Calculated properties

At the DFT (r2SCAN) level, a neutral Co-on-Fe antisite defect (CoFe) (site 1 of 3) in Fe₁₄CoPt (Pm3̄m) (32 atoms per supercell, pure elements as reference) shows an E_form of -0.5 eV. At the DFT (r2SCAN) level, AgSn₂Sb₃ (Cc) shows a N(E) within ~0.4 eV of EF of 0.135 states/eV per atom.